First-principles data

## trigonal manganese nickel palladium sulfide MnNiPdS6 (space group P312, #149)
SCAN+rVV10 results
remark: not the ground state
net magnetic moment μ: 0.3 μ_B/atom

## MnCd3Se4 (space group P-42m)
r2SCAN+rVV10 results
net magnetic moment μ: 0.0 μ_B/atom